First-principles data

SrLiNa₂Br₅ (space group Cmc2₁) by r2SCAN+rVV10 -> hole effective mass along the c axis 1.9 m_0, effective hole mass parallel to a 2.2 m_0, b-axis hole mass mh,b 4.5 m_0
AlSCl (space group Pca21) by r2SCAN+rVV10 -> effective hole mass parallel to a 2.7 m_0, hole effective mass along the c axis 3.8 m_0, b-axis hole mass mh,b 6.2 m_0
Lu₃O₂F₅ (space group Pnma) by r2SCAN meta-GGA -> effective hole mass parallel to a 0.94 m_0
NpBiK₂S₄ (space group P2/m) by r2SCAN+rVV10 -> b-axis hole mass mh,b 4.4 m_0
Tl₄FrF₅ (space group C2/m) by r2SCAN meta-GGA -> b-axis hole mass mh,b 0.93 m_0, mh* (2° from a*) 1.6 m_0, effective hole mass along a direction tilted 2° from the c axis 2.5 m_0
Sb2O5 (space group Pbam) by r2SCAN meta-GGA -> hole effective mass along the c axis 0.77 m_0, effective hole mass parallel to a 2.0 m_0, b-axis hole mass mh,b 3.9 m_0
TlAtO₃ (space group R3m) by r2SCAN meta-GGA -> in-plane (ab) hole effective mass 0.49 m_0, hole effective mass along the c axis 0.33 m_0
C₆H₅FN₂O (space group P2₁/c) by r2SCAN+rVV10 -> effective mass of holes in a direction inclined at 17° to [101] 1.8 m_0, mh* (24° from a*) 5.2 m_0, b-axis hole mass mh,b 10 m_0
Mg₃SrGeN₄ (space group Cm) by r2SCAN meta-GGA -> b-axis hole mass mh,b 0.52 m_0, hole mass 4° off the a-axis 5.3 m_0
SnAgSbTe₃ (space group P2₁/m) by r2SCAN+rVV10 -> b-axis hole mass mh,b 0.15 m_0, effective mass of holes in a direction inclined at 2° to [101] 0.50 m_0, effective mass of holes in a direction inclined at 9° to [10−1] 0.64 m_0
La₂TlSbO₇ (space group Imma) by r2SCAN meta-GGA -> effective hole mass parallel to a 0.74 m_0, b-axis hole mass mh,b 1.3 m_0, hole effective mass along the c axis 3.3 m_0
Cm₂Ti₂O₅S₂ (space group I4/mmm) by r2SCAN meta-GGA -> in-plane (ab) hole effective mass 0.58 m_0
NiGeF4 (space group Pmn21) by r2SCAN+U -> effective hole mass parallel to a 4.4 m_0, hole effective mass along the c axis 5.8 m_0, b-axis hole mass mh,b 9.7 m_0
silver hexafluorotantalate (space group R-3) by r2SCAN meta-GGA -> in-plane (ab) hole effective mass 7.8 m_0, hole effective mass along the c axis 5.7 m_0
titanite-type TaAlCaO₅ by r2SCAN meta-GGA -> mh* (5° from a*) 2.2 m_0, effective hole mass along a direction tilted 5° from the c axis 2.6 m_0, b-axis hole mass mh,b 7.2 m_0
type-IV clathrate silicon by r2SCAN meta-GGA -> in-plane (ab) hole effective mass 0.31 m_0, hole effective mass along the c axis 4.2 m_0; vs experiment: Si (Fd-3m): hole mass = 0.49 m_e (300 K); Si (phase not stated): hole mass = 0.16 m_e (smallest effective mass)